Calculated properties

formula, space group, system, method, remark, result
P3-NaVS₂, -, +1% strain applied along the [11-20] axis, r²SCAN, not the ground state, spin polarisation near the Fermi level 100 %
CoNi5Cu4, P4/mmm, "-2.4% uniaxial strain along [100], other dimensions held", r²SCAN, doubtful, spin polarisation near the Fermi level -47.88 %
NpAu₂Ge₂, I4/mmm, -, GGA-PBEsol, not the ground state, spin polarisation near the Fermi level 87.53 %; largest spin moment on one atom 3.877 μB
TiMoS₂Te₂, P-6m2, (0001)-plane biaxial strain: +2.25%, LDA, -, spin polarisation near the Fermi level 30.23 %
CeCu₂Sn₂, I4/mmm, -, GGA-PBEsol, -, spin polarisation near the Fermi level 85.42 %; largest spin moment on one atom 0.667 μB
Co2Ni3, I4/mmm, on the lattice of Rh2Ni3, GGA-PBEsol, doubtful, spin polarisation near the Fermi level -77.49 %; largest spin moment on one atom 1.787 μB
MnCu₄Cd₅, P4/mmm, -, MS-PBEl, doubtful, spin polarisation near the Fermi level -11.30 %
Gd₂Pd₆In, P-3m1, "+1.5% uniaxial deformation along [0001], cell otherwise fixed", HSE06, -, "spin polarisation near the Fermi level 2.21 %; largest spin moment on one atom 7.098 μB; energy relative to the unstrained cell 1.709 meV/atom; uniaxial stress, positive in tension 1.807 GPa"
Au₅Ni₄, C2/m, in the Pt₅Ni₄ lattice, GGA-PBEsol, doubtful, spin polarisation near the Fermi level -37.69 %
Mn₃P, I-4, +1.6% strain applied along the [001] axis, GGA-PBEsol, -, "spin polarisation near the Fermi level -3.17 %; uniaxial stress, positive in tension 5.061 GPa"
NiAgF4, C2/m, on the lattice of PdAgF4, GGA-PBEsol, doubtful, spin polarisation near the Fermi level -57.96 %
Ba₂NiP₂, I4/mmm, P = 3 GPa, SCAN+rVV10, -, spin polarisation near the Fermi level -66.53 %; largest spin moment on one atom 0.977 μB